Simulation summary

1. tetragonal ordered Cd0.25Zn0.75O (P-4m2), uniaxial [001] strain of +0.5%: optB86b-vdW volume 13.1 A^3/atom